First-principles data

Calculations on indium substituting for silicon (InSi) (next to 4 Si) in Si5C3 in P-43m (1 in 20) with DFT (PBE) (remark: doubtful: the moment doesn't fit the electron count, so bands are partly filled on this k-mesh) yield a calculated E_gap (HOMO-LUMO) of 0.000 eV.
With HSE06+D3(BJ)-ATM, we obtain for the neutral indium vacancy (VIn) (next to 1 P and 3 Sb) in ordered InP0.4As0.2Sb0.4 in Cm (30-atom cell) a calculated E_gap (HOMO-LUMO) of 0.000 eV.
With DFT (LDA), we obtain for As substituting for Si in Si in Ia-3 (6.25% As) a calculated E_gap (HOMO-LUMO) of 0.000 eV.
With DFT (LDA), we obtain for a neutral Se vacancy (site 2 of 4) in a sheet of GeSb2Se4 (28-atom cell) a calculated E_gap (HOMO-LUMO) of 0.132 eV.
Calculations on the neutral silicon vacancy (VSi) (next to 2 Si and 2 Sn) in SnGeSi4 in Imm2 (30-atom cell) with DFT (LDA) yield a calculated E_gap (HOMO-LUMO) of 0.000 eV.
Calculations on the neutral selenium vacancy (VSe) (next to 3 Cr) in MoCrS2Se2 in P3m1 (24-atom cell) with LAK yield a calculated E_gap (HOMO-LUMO) of 0.021 eV.
Calculations on carbon substituting for nitrogen (CN) (site 7 of 7) in GaSc4Al2N7 in I4mm (7.14% C) with DFT (PBE) yield a calculated E_gap (HOMO-LUMO) of 0.000 eV.
With DFT (LDA), we obtain for boron substituting for silicon (BSi) (site 2 of 7) in ordered Sn0.0625Si0.4375Ge0.5 in P1 (1 in 14) a calculated E_gap (HOMO-LUMO) of 0.000 eV.
With DFT (PBE), we obtain for neutral cadmium on the tin site (CdSn) in Na2CdSn in P6_3/mmc (32-atom cell) a calculated E_gap (HOMO-LUMO) of 0.000 eV.
With DFT (LDA), we obtain for silicon substituting for gallium (SiGa) in InGa2As2Sb in Cm (under -1% of biaxial strain in the (001) plane (on the ordered crystal's own axes), 1 in 10) a calculated E_gap (HOMO-LUMO) of 0.000 eV.
Calculations on a neutral S-on-W antisite in WMoSSe3 in P3m1 (24-atom cell) with r2SCAN+D3(BJ) yield a calculated E_gap (HOMO-LUMO) of 0.059 eV.
With PBE+D3(BJ), we obtain for neutral indium on the gallium site (InGa) (site 1 of 3) in ordered In0.5Ga0.5As in P1 (24-atom cell) a calculated E_gap (HOMO-LUMO) of 0.030 eV.
Calculations on the neutral germanium vacancy (VGe) (site 3 of 4) in ordered Sn0.375Si0.125Ge0.5 in P3m1 (32-atom cell) with DFT (PBE) yield a calculated E_gap (HOMO-LUMO) of 0.000 eV.
With hybrid DFT (HSE06), we obtain for Cl substituting for O (site 3 of 8) in Hf2TiVO8 in Pm (1 in 16) a calculated E_gap (HOMO-LUMO) of 2.182 eV, a total magnetic moment per cell of 3 μ_B and a max. atomic spin moment m_s of 1.310 μ_B.
Calculations on the neutral arsenic vacancy (VAs) (site 3 of 5) in In5GaPAs5 in P3m1 (36-atom cell) with DFT (LDA) (remark: doubtful: the moment doesn't fit the electron count, so bands are partly filled on this k-mesh) yield a calculated E_gap (HOMO-LUMO) of 0.000 eV.
Calculations on the neutral tin vacancy (VSn) (next to 1 Ge, 2 Si and 1 Sn) in ordered Sn0.25Ge0.125Si0.625 in Cm (32-atom cell) with PW91 yield a calculated E_gap (HOMO-LUMO) of 0.000 eV.
Calculations on magnesium substituting for silicon (MgSi) (site 4 of 4) in ordered Sn0.2Si0.8 in C2/m (1 in 24) with DFT (PBE) (remark: doubtful) yield a calculated E_gap (HOMO-LUMO) of 0.000 eV.
Calculations on the neutral antimony vacancy (VSb) (site 3 of 5) in ordered In0.2Al0.8Sb in P1 (30-atom cell) with DFT (r2SCAN) (remark: doubtful: the moment doesn't fit the electron count, so bands are partly filled on this k-mesh) yield a calculated E_gap (HOMO-LUMO) of 0.000 eV.
Calculations on phosphorus substituting for oxygen (PO) in scheelite-type PbWO4 in I4_1/a (1 in 16) with PBE0 yield a calculated E_gap (HOMO-LUMO) of 1.839 eV, a total magnetic moment per cell of 1 μ_B and a max. atomic spin moment m_s of 0.312 μ_B.
With AM05, we obtain for mercury substituting for aluminum (HgAl) in ordered AlSb0.5As0.5 in P-4m2 (25% Hg) a calculated E_gap (HOMO-LUMO) of 0.000 eV.
Calculations on indium substituting for molybdenum (InMo) in 2H-MoS2 (1 in 8) with PBE0 yield a calculated E_gap (HOMO-LUMO) of 0.657 eV, a total magnetic moment per cell of 1 μ_B and a max. atomic spin moment m_s of 0.174 μ_B.
Calculations on antimony substituting for sulfur (SbS) (site 3 of 4) in ZrSn3S8 in C2/m (12.5% Sb) with rev-vdW-DF2 yield a calculated E_gap (HOMO-LUMO) of 0.000 eV.
Calculations on the neutral zirconium self-interstitial (Zr_i) in ZrPtSi in Pnma (24-atom cell) with DFT (PBE) yield a calculated E_gap (HOMO-LUMO) of 0.000 eV.
Calculations on oxygen substituting for fluorine (OF) (1-fold site) in SnF4 in I4/mmm (under +0.8% of biaxial strain in the (001) plane, 25% O) with HSE06+D3(BJ) yield a calculated E_gap (HOMO-LUMO) of 0.000 eV and a total magnetic moment per cell of 1 μ_B.
With GFN1-xTB (tight binding), we obtain for the neutral nitrogen vacancy (VN) (site 3 of 4) in GeSi2N4 in P2_1/m (28-atom cell) a calculated E_gap (HOMO-LUMO) of 0.000 eV.
With DFT (PBEsol), we obtain for a neutral B-on-Cu antisite in CuBS2 in I-42d (32-atom cell) a calculated E_gap (HOMO-LUMO) of 0.000 eV.
With PBE+D2, we obtain for gallium substituting for silicon (GaSi) (site 1 of 4) in ordered Sn0.3Ge0.3Si0.4 in Imm2 (25% Ga) a calculated E_gap (HOMO-LUMO) of 0.000 eV.
With DFT (LDA), we obtain for scandium substituting for tungsten (ScW) (site 2 of 2) in ordered W0.75Mo0.25S2 in P-6m2 (1 in 12) a calculated E_gap (HOMO-LUMO) of 0.000 eV.
Calculations on neutral antimony on the phosphorus site (SbP) in ordered InP0.25As0.5Sb0.25 in Amm2 (32-atom cell) with HSEsol yield a calculated E_gap (HOMO-LUMO) of 0.023 eV.
Calculations on beta-HgS in F-43m with r2SCAN+D3(BJ) yield a calculated E_gap (HOMO-LUMO) of 0.000 eV.
Calculations on B20 CoSi with HSEsol yield a calculated E_gap (HOMO-LUMO) of 0.000 eV.
With DFT (PBEsol), we obtain for the neutral germanium vacancy (VGe) (site 2 of 2) in ordered TiPtGe0.75Si0.25 in Amm2 (24-atom cell) a calculated E_gap (HOMO-LUMO) of 0.000 eV.